[Stillinger-Weber (force field)] rhombohedral S2SeTeZn4 [R3m, rhombohedral]: volume = 23 Å3/atom
[DFT (r2SCAN)] cubic AsSiW6 [Pm-3, cubic]: volume = 15 Å3/atom
[PET-OMAD-S (machine-learned potential)] chalcopyrite GeSb2Zn, -1.5% isotropic strain within the (001) plane: volume = 28 Å3/atom
[hybrid DFT (HSE06)] tetragonal CLaMo2Si2 [P4/mmm, tetragonal]: volume = 16 Å3/atom